compound; space group; case; theory; remark; result
Si–O bond cleavage in Si(OSiH3)F2-OSiH3 (a cluster model of SiO2) by HF in aqueous solution; -; explicit solvation by 2 further H2O, 1 mol dm⁻³ etchant, by an associative mechanism; DLPNO-CCSD(T)/CBS//B3LYP-D4 plus ωB97M-V/SMD solvation; "this method missed its lab check; in ωB97M-V/SMD it lies below a neighboring minimum, so is no barrier from that side"; "Gibbs energy of the second transition state relative to the separated reactants (H transfer, 25 °C) 43.9 kJ/mol; Gibbs energy of the third transition state relative to the separated reactants (Si-O breaks, 25 °C) 46.3 kJ/mol"
reaction MoCp2* + H* → Mo(Cp)* + CpH* on Mo(321); -; -; r²SCAN+rVV10//rev-vdW-DF2; this method puts whole depositions too far uphill; reaction energy (each species adsorbed separately) 0.72 eV
the gas-phase dissociative electron attachment e⁻ + MoF5(SH) → MoF5⁻ + SH; -; -; ωB97M-V//ωB97X-D3(BJ); "not checked against measurements; far from the other functionals"; thermochemical threshold energy at 0 K -2.32 eV
sulfur–krypton neutral-atom pair in isolation; -; lowest electronic state found, relative to the separated-atom limit; scalar-relativistic MP2; not checked against measurements; "interaction energy (0.4 Å apart) 2119.5 eV; interaction energy (0.45 Å apart) 1571.4 eV; interaction energy (0.5 Å apart) 1160.7 eV; interaction energy (0.6 Å apart) 649.5 eV; interaction energy (0.7 Å apart) 396.7 eV; interaction energy (0.8 Å apart) 260.2 eV"
Cl-covered Si(001)-2×1; -; reaction H(g) + Cl* → HCl(g) (abstraction by a radical) at a surface Si atom, surface cell area 2.36 nm²; RPBE//r²SCAN+rVV10; r2SCAN+rVV10 missed its lab check on barriers; "activation barrier (from the adsorbed state) 0.18 eV; transition-state energy (relative to the separated reactants) 0.26 eV; reverse barrier (from the adsorbed products) 0.94 eV; overall barrier (largest rise from any state to a later one, desorption included) 0.26 eV"
a-In–Ga–Zn–O with cation ratio In:Ga:Zn = 3:1:1; -; "In atom (with a share of the trapped electrons; neighbours O at 2.06, 2.24 and 2.25 Å; nearest metal In at 2.89 Å; 4.09 Å from the defect) at interstitial H (charge -1; as a hydroxyl; nearest metals Zn at 2.3 Å, Zn at 2.5 Å, In at 2.5 Å, In at 2.8 Å and Ga at 3.0 Å)"; LAK on r²SCAN geometries; "such values missed their lab check, which had only other elements; a learned potential made the glass; metals trap two of the electrons, and in HSE06 such forms are almost never as stable as charge +1; includes a lasting rearrangement of the glass"; "quadrupole coupling C_Q of ¹¹⁵In -463 MHz; field-gradient asymmetry η 0.44"
a-In–Ga–Zn–O with cation ratio In:Ga:Zn = 1:1:2; -; "Ga atom (bonded to 4 O; 2.93 Å from the defect) at an O vacancy (charge +2; the missing O was bonded to 2 Ga and 1 Zn; nearest metals Zn at 1.9 Å, Ga at 2.2 Å, Zn at 2.5 Å, Zn at 2.6 Å and Ga at 2.9 Å)"; r²SCAN; "not checked against measurements; a learned potential made the glass; includes a lasting rearrangement of the glass; without the cell's charged background, about 0.2 eV higher per unit of positive charge; with the core hole its sign may differ"; "initial-state Ga 1s binding-energy shift (relative to its element's mean in the defect-free film) -0.40 eV; initial-state Ga 1s binding-energy shift (relative to the same atom without the defect) 0.09 eV"
Rh(cyclo[C(CHCH3)CHCHCHCH]) adsorbed on Rh(111) precovered with 4.0 N per nm²; -; 1.01 nm² surface supercell; rev-vdW-DF2; -; "shortest bond from adsorbate Rh to surface Rh 2.61 Å; shortest bond from adsorbate C to surface Rh 2.17 Å; longest C-C bond length within the adsorbate 1.53 Å; longest Rh-C bond length within the adsorbate 2.27 Å"
H/Ge(110) surface, H-covered everywhere but the reaction site; -; reaction SiH3CH3(g) → SiH3* + CH3* (dissociative adsorption) at two bonded surface atoms (bare Ge and bare Ge), surface cell area 1.36 nm²; transition-state theory on HSE06-D3(BJ)//r²SCAN+rVV10 with a CCSD(T) cluster correction; r2SCAN+rVV10 missed its lab check on barriers; "log10 of the rate of crossing the barrier in s⁻¹ (from the gas at 1 Torr, per free site, 300 °C) -10.6; log10 of the rate of crossing the barrier in s⁻¹ (from the gas at 1 Torr, per free site, 400 °C) -8.8; log10 of the rate of crossing the barrier in s⁻¹ (from the gas at 1 Torr, per free site, 500 °C) -7.5; log10 of the rate constant of crossing the barrier in s⁻¹ (from the adsorbed state, 300 °C) -3.6; log10 of the rate constant of crossing the barrier in s⁻¹ (from the adsorbed state, 400 °C) -1.4; log10 of the rate constant of crossing the barrier in s⁻¹ (from the adsorbed state, 500 °C) 0.3"
amorphous Si-O-C network in which 9% of the atoms are C and none are H (model stoichiometry Si42C10O64); -; one HF molecule; rev-vdW-DF2 on r²SCAN+rVV10 geometries; "not checked against measurements; the glass is a bond-switching model; for the intact gas, which may also react with the glass"; solution energy at the lowest site (from the free gas, negative if bound, median over 5 cells) -0.49 eV
gas-phase dissociative ionization e⁻ + AlH2(tBu) → AlH2⁺ + tBu + 2 e⁻; -; -; B2GP-PLYP-D3(BJ)//ωB97X-D3(BJ); not checked against measurements; thermochemical threshold energy at 0 K 9.92 eV
gas-phase reaction CH3CCN(CH3)CH3 → CH3N(CH3)CCCH2 + H; -; -; a collision-limit estimate on PBE0-D3(BJ) with Lindemann falloff; not checked against measurements; log10 of an upper bound on the rate constant in s⁻¹ (300 °C, in 100 Pa of N2) -14.5
reaction Ti(CH3)* + H* → Ti* + CH4* on Si-terminated TiSi(210) (axes b < c < a); -; -; harmonic transition-state theory on RPBE//rev-vdW-DF2; "the saddle is only one stage's, and another may be higher; DFT didn't follow the whole path"; "log10 of the forward rate constant in s⁻¹ (200 °C, per site at unit coverages) 9.9; log10 of the forward rate constant in s⁻¹ (300 °C, per site at unit coverages) 10.5; log10 of the forward rate constant in s⁻¹ (400 °C, per site at unit coverages) 11.0; log10 of the backward rate constant in s⁻¹ (300 °C, per site at unit coverages) 10.9"
Nb4N3; I4/mmm, No. 139; Cu diffusing by the vacancy mechanism, Nb sublattice, paired with V_Nb, rich limits at the elemental references or the onset of spontaneous vacancy formation, other compounds not considered; optB86b-vdW on r²SCAN geometries; "the same calculation in r2SCAN missed its lab check; diffusion in real samples may be far faster"; "activation energy of diffusion with equilibrium vacancies (Nb-rich) 5.23 eV; activation energy of diffusion with equilibrium vacancies (N-rich) 3.22 eV"
Al3Sc; Pm-3m; interstitial He, under 1 bar of He, if no compound forms; PBEsol on rescaled r²SCAN geometries; not checked against measurements; "log10 of the solubility in He atoms per host atom (100 °C) -45.1; log10 of the solubility in He atoms per host atom (400 °C) -28.1; log10 of the solubility in He atoms per host atom (800 °C) -20.2"
melt-quenched amorphous InGaZnO4 (quench rate 3 K/ps); -; O atom (bonded to 4 Zn at 1.89 to 2.10 Å), melt-quench model no. 5, without defects; r²SCAN with semicore states; "such values missed their lab check; a learned potential made the glass"; quadrupole coupling C_Q of ¹⁷O -1.67 MHz
m-phase Hf0.5Zr0.5O2 (P21/c) with a germanium content of 6.25% of all cations; -; lattice-matched to the polar phase's (001) plane under 0% biaxial strain, own minimum-energy orientation, cation disorder from a single Hf15Zr15Ge2O64 SQS; HSE06 on r²SCAN+rVV10 geometries; not checked against measurements; "highest filled level relative to the polar Pca21 film's (aligned at the anions) 0.10 eV; lowest empty level relative to the polar Pca21 film's (aligned at the anions) -0.35 eV"
Zr in place of Hf at the 180° domain wall on (010) in polar orthorhombic (Pca21) HfO2; -; with the tetragonal pattern kept and the polar layers in register, charge 0, defect at (0, 0, 0) of the non-polar parent's cell, one defect per 53 Å² of wall; PBEsol on r²SCAN+rVV10 geometries; not checked against measurements; "binding energy to the wall (positive if they attract) 0.024 eV; size of its energy difference between the two domains 0.001 eV"
bare RuAl (110) substrate; -; "surface Ru atom (bonded to 6 Al and 4 Ru, and to 2 C of the adsorbate; 0.2 Å above the adsorbate-free surface's top heavy atom; one of 2 alike) beside intact adsorbed Cr(CO)6, adsorbed at an areal density of 1.00/nm²"; RPBE ΔSCF on r²SCAN+rVV10 geometries; "its lab check passed, but had no case like this; its calibration, in a metal, may not carry over; at best metastable, as a reacted form is lower"; core-level Ru 3d5/2 binding energy (from the Fermi level, calibrated to one measured line) 279.22 eV
a-HfO2/a-InGa3Zn2O8 interface with a nearby oxygen vacancy; -; 2.6 Å into the amorphous InGa3Zn2O8 from interface 2, total charge +2, reaction: H in the O vacancy + H on a nearby anion → the vacancy + H2; HSE; "one path at one site in one model; not checked against measurements"; reverse barrier 0.21 eV
gas-phase dissociation MgCpH → MgH + Cp; -; -; ωB97M-V//ωB97X-D3(BJ); not checked against measurements; bond dissociation energy at 0 K 3.71 eV
3-atom W cluster on α-SiO2(101) (cristobalite) with a surface F density of 4.9 nm⁻²; -; best structure from the search, no reaction with the substrate; r²SCAN+rVV10; "this method missed its lab check; a much lower form may have been missed; rests on an intact structure that is metastable against reacting with the surface; the flat form isn't level"; "binding energy per atom against isolated adatoms (positive if bound) 2.96 eV; energy to detach one atom as an isolated adatom 4.57 eV; energy per atom relative to the bulk metal 5.13 eV; binding energy per atom against free atoms (positive if bound) 3.22 eV"
clean (100) surface of TiN; -; "reaction RuCp2 → C10H9Ru* + H* (by C-H scission, on the surface's metal atoms; RuCp2 = bis(cyclopentadienyl)ruthenium), 1.16 nm² surface unit cell"; rev-vdW-DF2//r²SCAN+rVV10; r2SCAN+rVV10 missed its lab check on barriers; "activation barrier (from the adsorbed state) 1.44 eV; transition-state energy (relative to the separated reactants) 0.84 eV"
phosphosilicate glass (PSG) with P:Si = 1:8 (Si32P4O74 model); -; reaction Si-O + HCl → Si-Cl + H-O of one molecule with one Si-O bond, for one 1.63 Å Si–O bond chosen for its low-energy transition state, attacked Si coordinated by 4 O, leaving O by 2 Si, Si–O–Si angle 127°; rev-vdW-DF2 on r²SCAN+rVV10 geometries; "not checked against measurements; the glass is a bond-switching model"; energy of the molecule beside the bond before it reacts (relative to the free gas and the empty glass) -0.30 eV
cleavage of the Si–O bond by aqueous HF2⁻ in the Si(OH)F2-OSiH3 cluster model of SiO2; -; 2 extra explicit H2O, [etchant] = 1 M, associative alternative to the lowest pathway found; ωB97M-V/SMD//B3LYP-D4; this method missed its lab check; Gibbs energy barrier at 25 °C (largest rise from the reactants or any minimum reached first) 35.6 kJ/mol
ZnO:B (P63mc, [B] = 2.6×10²¹ cm⁻³, 6.25% of Zn sites); -; neutral dopants in a periodic supercell, undoped r2SCAN lattice parameters, without SOC; TASK on r²SCAN geometries; "not checked against measurements; the Fermi level is uncertain"; Fermi level above the conduction band edge 1.483 eV
the gas-phase dissociative electron attachment e⁻ + SiH2(NSi2H6) → SiH(NSi2H6) + H⁻; -; -; r²SCAN-D4//ωB97X-D3(BJ); not checked against measurements; thermochemical threshold energy at 0 K 1.87 eV
zinc-blende InAs; F-43m; Fe on In's site, neutral, 5 unpaired electrons; r²SCAN; the host's gap nearly or wholly closes in this functional; stretching force constant between Fe and As (the 4 nearest As) 4.4 eV/Å²
overlayer of NH3 on Si-terminated MnP-type RhSi(011) (axes b < a < c); -; 1.58 nm² surface supercell; harmonic free energies on rev-vdW-DF2; "not checked against measurements; rough, and ignores reactions"; "equilibrium coverage (200 °C, under 10 Pa of NH3) 0.6 per nm²; equilibrium coverage (300 °C, under 10 Pa of NH3) 0.0 per nm²; equilibrium coverage (400 °C, under 10 Pa of NH3) 0.0 per nm²"
the aqueous cleavage of the Si-Si bond of SiH-Si at a corner of a ten-atom cage cut from silicon and capped with H, as on a (111) face (a cluster model of silicon) by water; -; 3 further explicit waters, in pure water, associative path; ωB97M-V/C-PCM//B3LYP-D4; this method missed its lab check; "Gibbs energy of the reactant complex relative to the separated reactants (25 °C) 29.8 kJ/mol; Gibbs energy of the first intermediate relative to the separated reactants (adduct, 25 °C) 129.9 kJ/mol; Gibbs energy of the second transition state relative to the separated reactants (Si-Si breaks, 25 °C) 151.5 kJ/mol; Gibbs energy of the second intermediate relative to the separated reactants (with the bond broken and a new group on the center, 25 °C) 143.9 kJ/mol; Gibbs energy of the product complex relative to the separated reactants (25 °C) -17.5 kJ/mol"
clean CoSi2(111) with the surface stacking sequence Si/Co/Si; -; "surface Co atom (bonded to 6 Si, and to C and Al of the adsorbate; level with the adsorbate-free surface's top heavy atom) beside intact adsorbed AlEt3, adsorbed at an areal density of 0.91/nm²"; r²SCAN on r²SCAN+rVV10 geometries; at best metastable, as a reacted form is lower; "Bader charge of Co (ground state) -0.67 e; Bader charge of Co (with the core hole, counting its charge) -0.46 e"
CH3CC adsorbed on Si/Ti-terminated Ti5Si3(0001); -; -; r²SCAN+rVV10//rev-vdW-DF2; "the same calculation in rev-vdW-DF2 missed its lab check; run without spin, with rev-vdW-DF2's change with spin added; the program warned about an electronic state"; formation energy (against CH4(g) and H2(g)) 1.65 eV